DFT results

[r2SCAN] rhombohedral SrCdO2 (space group R-3m, rhombohedral): shear modulus of elasticity = 43 GPa, Young modulus = 115 GPa
[the study of a defect (r²SCAN, against HSE06's band edges, with one trapped carrier's self-interaction removed)] tetragonal RbK2Tl2In2I7 (space group I4/mmm, tetragonal), iodine vacancy defect: defect formation enthalpy at mid-gap E_F under the growth conditions most favourable to the defect = 1.24 eV